First-principles data

When a free-standing (101) film of 6 cation layers cut from tetragonal (P42/nmc) HfO2 (indexed on a 3.6 × 3.6 × 5.2 Å cell, bare, doped with 1 Y for Hf and 1 interstitial H per 45 Å² cell, dopants in the outermost cation layer) is calculated with PBEsol on r2SCAN+rVV10 geometries (remark: the same calculation in r2SCAN+rVV10 missed its lab check; the doped film is only metastable; the doped film is only metastable with the dopants in the middle), the segregation energy relative to the middle of the film (negative = favorable) is -2.160 eV per Y.